| Crystal | Space group | Theory | Result |
|---|---|---|---|
| W2Mo2Si7Ge | I4mm | HSE06 | cell volume per atom 13 Å3/atom |
| AlNb4 | C2/m | HSE06 | lowest optical phonon frequency at Γ (imaginary shown as negative) 99.68 cm^-1 |